Calculations on cubic magnesium fluorozirconate with r2SCAN yield an electronic permittivity of 1.96, a lowest optical vibration at Γ of -19 cm⁻¹ and a highest vibration at Γ, with the longitudinal shift of 665 cm⁻¹.
Calculations on AcBiBr₆ [P-6] with r2SCAN yield an electronic permittivity of 5.21.
With r2SCAN, we obtain for barium diazide (Ba(N₃)₂) [C2/m] an electronic permittivity of 2.72, a lowest optical vibration at Γ of 92 cm⁻¹ and a highest vibration at Γ, with the longitudinal shift of 2259 cm⁻¹.
With r2SCAN, we obtain for O₁₃Re₂Sb₄ [P2₁/c] an electronic permittivity of 4.02.
Calculations on BiSBr [Pnma] with r2SCAN yield an electronic permittivity of 8.11.
Calculations on dipotassium triselenide (K₂Se₃) [Cmc2₁] with r2SCAN yield an electronic permittivity of 5.75.
With r2SCAN, we obtain for zircon-type YAsO4 [I41/amd] an electronic permittivity of 3.34, a lowest optical vibration at Γ of 92 cm⁻¹, a highest vibration at Γ, with the longitudinal shift of 936 cm⁻¹ and a mean frequency of the polar vibrations of 259 cm⁻¹.
Calculations on BrCl₄Na [P4/mbm] with r2SCAN yield an electronic permittivity of 3.71, a lowest optical vibration of 22 cm⁻¹, a highest vibration at Γ, with the longitudinal shift of 329 cm⁻¹ and a frequency of Na in step with its own copies of 89 cm⁻¹.